Task: estimate the RPBE result for a 4-atom molybdenum nucleus on the clean NiAl(110) surface (unreacted with the surface) (remark: the same calculation in r2SCAN+rVV10 missed its lab check).
Answer: energy of the heaped or upright form less the flat-lying form 1.44 eV

Q: What does rev-vdW-DF2 give for a 4-atom Ag cluster on bare monoclinic HfO2(-111) (unreacted with the surface) (remark: the same calculation in r2SCAN+rVV10 missed its lab check)?
A: The energy of the heaped or upright form less the flat-lying form is 0.12 eV.

Task: estimate the RPBE result for Sn_5/c-TaN(100) (clean surface, distorted cubic substrate) (unreacted with the surface) (remark: the same calculation in r2SCAN+rVV10 missed its lab check; a soft, vacancy-free slab, unlike the real crystal).
Answer: energy of the heaped or upright form less the flat-lying form 0.08 eV

Task: estimate the DFT-PBEsol result for Bi_4 cluster adsorbed on Mo(110) (unreacted with the surface) (remark: the same calculation in r2SCAN+rVV10 missed its lab check; a much lower form may have been missed).
Answer: energy of the heaped or upright form less the flat-lying form 5.35 eV

Q: What does RPBE give for a 4-atom titanium nucleus on the clean TaC(100) surface (unreacted with the surface) (remark: the same calculation in r2SCAN+rVV10 missed its lab check; its magnetic state differs between methods)?
A: The energy of the heaped or upright form less the flat-lying form is 2.25 eV.

Q: What does DFT-PBEsol give for a 6-atom Ti cluster on bare TiC(100) (unreacted with the surface) (remark: the same calculation in r2SCAN+rVV10 missed its lab check; a larger cell may hold a lower, longer shape; rests on an intact structure that is metastable against reacting with the surface)?
A: The energy of the heaped or upright form less the flat-lying form is 0.69 eV.

Task: estimate the DFT-PBEsol result for Ir2 cluster on defective freestanding 1L-MoS2, with 1 of every 16 top-face S atoms missing (unreacted with the surface) (remark: the same calculation in r2SCAN+rVV10 missed its lab check; only one of the forms has an atom in the vacancy).
Answer: energy of the heaped or upright form less the flat-lying form 3.58 eV

Task: estimate the r²SCAN+rVV10 result for a 3-atom Cu cluster on bare hexagonal La2O3(0001) (unreacted with the surface) (remark: this method missed its lab check).
Answer: energy of the heaped or upright form less the flat-lying form 0.39 eV